Relaxed structures from a DFT study of Ag on Ga's site in Ga3AlAs4 (P-43m)

They can include metastable forms and reference structures, such as a clean host or a free molecule. Learned potentials proposed many of the starting structures, and made any amorphous part.

A periodic cell (AgAl6As24Ga17), relaxed in DD-RSH-CAM:
48
Lattice="-5.6712 -5.6712 5.6712 -5.6712 5.6712 5.6712 -5.6712 0 -11.3425" pbc="T T T"
As -7.069 -1.366 -9.898
Ga -8.502 0.066 -8.489
As -9.886 -1.409 -7.073
As -7.188 1.489 -6.974
Ga -8.396 -2.84 -5.743
Al -11.355 -0.058 -5.655
Al -5.665 0.064 -5.67
Al -11.346 -5.604 -5.65
Ga -8.614 2.837 -5.589
As -9.823 -4.177 -4.347
As -7.05 -1.406 -4.271
As -9.982 1.36 -4.201
As -4.24 1.413 -4.225
Ga -5.711 2.825 -2.854
Ag -11.34 -2.829 -2.824
Ga -14.169 -0.063 -2.839
Ga -8.515 -0.064 -2.821
Ga -2.832 -0.025 -2.822
Ga -11.34 2.851 -2.826
As -12.699 1.358 -1.456
As -4.251 -1.421 -1.385
As -7.102 1.396 -1.415
As -9.94 4.308 -1.424
As -9.824 -1.485 -1.293
Al -11.328 -0.057 0.005
Al -5.681 -0.005 0.013
Ga -8.522 2.849 -0.023
Ga -8.42 -2.858 0.097
As -12.798 -1.41 1.423
As -9.922 1.406 1.401
As -4.283 1.422 1.409
As -7.091 4.248 1.409
As -7.04 -1.41 1.472
Ga -8.508 0.005 2.847
Ga -14.18 0.07 2.835
Ga -11.319 2.836 2.84
Ga -5.691 2.835 2.85
Ga -5.627 -2.842 2.867
As -7.094 -4.253 4.247
As -9.976 -1.412 4.222
As -12.727 1.422 4.282
As -7.087 1.406 4.289
As -4.294 4.269 4.289
Ga -8.59 -2.857 5.592
Al -11.334 -0.004 5.682
Ga -8.488 2.851 5.71
As -7.188 -1.489 6.989
As -9.907 1.399 7.104

A periodic cell (AgAl6As24Ga17), relaxed in DD-RSH-CAM:
48
Lattice="-5.6712 -5.6712 5.6712 -5.6712 5.6712 5.6712 -5.6712 0 -11.3425" pbc="T T T"
As -7.07 -1.378 -9.902
Ga -8.509 0.024 -8.48
As -9.91 -1.428 -7.071
As -7.191 1.442 -7.001
Ga -8.431 -2.843 -5.708
Al -11.328 -0.026 -5.66
Al -5.685 0.043 -5.683
Al -11.325 -5.626 -5.641
Ga -8.579 2.834 -5.615
As -9.823 -4.227 -4.318
As -7.053 -1.416 -4.261
As -9.964 1.391 -4.214
As -4.252 1.401 -4.24
Ga -8.485 -0.014 -2.853
Ag -11.341 -2.867 -2.825
Ga -14.199 -0.012 -2.805
Ga -2.833 -0.02 -2.828
Ga -11.341 2.85 -2.825
Ga -5.68 2.829 -2.847
As -4.249 -1.429 -1.394
As -12.719 1.39 -1.441
As -7.087 1.413 -1.415
As -9.938 4.294 -1.422
As -9.82 -1.382 -1.325
Al -11.354 -0.022 0.009
Al -5.677 -0.007 0.003
Ga -8.526 2.844 -0.018
Ga -8.461 -2.873 0.051
As -12.772 -1.426 1.421
As -7.068 -1.414 1.444
As -9.927 1.41 1.414
As -4.274 1.402 1.42
As -7.089 4.241 1.411
Ga -14.172 0.026 2.826
Ga -8.506 0.003 2.845
Ga -5.676 2.832 2.842
Ga -5.659 -2.84 2.865
Ga -11.336 2.832 2.852
As -9.945 -1.414 4.246
As -7.088 -4.266 4.258
As -12.738 1.402 4.272
As -7.083 1.408 4.278
As -4.288 4.258 4.28
Ga -8.551 -2.871 5.64
Al -11.334 -0.006 5.687
Ga -8.484 2.845 5.707
As -7.192 -1.385 7.019
As -9.924 1.417 7.103

A periodic cell (AgAl6As24Ga17, charge +1, net moment 1 μB), relaxed in DD-RSH-CAM with forces of up to 0.12 eV/Å left:
48
Lattice="-5.6712 -5.6712 5.6712 -5.6712 5.6712 5.6712 -5.6712 0 -11.3425" pbc="T T T"
As -7.254 1.438 -6.949
Ga -8.412 -2.819 -5.775
Al -11.334 -0.036 -5.677
Al -5.659 0.041 -5.685
Ga -8.623 2.871 -5.586
As -9.8 -4.215 -4.39
As -7.066 -1.412 -4.289
As -9.985 1.381 -4.22
As -4.253 1.406 -4.245
Ga -8.513 -0.041 -2.871
Ag -11.359 -3.012 -2.836
Ga -2.842 -0.03 -2.844
Ga -5.691 2.815 -2.847
Ga -11.351 2.864 -2.847
As -12.715 1.382 -1.476
As -9.877 -1.435 -1.356
As -4.261 -1.43 -1.415
As -7.117 1.395 -1.434
As -9.94 4.293 -1.44
Ga -8.471 -2.886 0.03
Al -11.373 -0.03 -0.008
Al -5.694 -0.015 -0.022
Ga -8.53 2.839 -0.034
As -12.777 -1.419 1.425
As -7.083 -1.414 1.417
As -1.415 -1.378 1.414
As -9.932 1.398 1.387
As -4.297 1.403 1.391
As -7.1 4.236 1.4
Ga -5.67 -2.851 2.826
Ga -14.178 0.04 2.827
Ga -8.519 -0.006 2.827
Ga -2.854 0.033 2.816
Ga -11.337 2.827 2.824
Ga -5.696 2.821 2.828
As -7.101 -4.263 4.231
As -9.955 -1.414 4.237
As -4.252 -1.421 4.238
As -12.736 1.406 4.257
As -7.099 1.393 4.269
As -4.304 4.259 4.264
Ga -8.561 -2.887 5.617
Al -5.689 -5.625 5.667
Al -11.346 -0.013 5.676
Ga -8.502 2.84 5.683
As -7.168 -1.438 7.018
As -9.92 1.4 7.084
Ga -8.524 -0.035 8.52
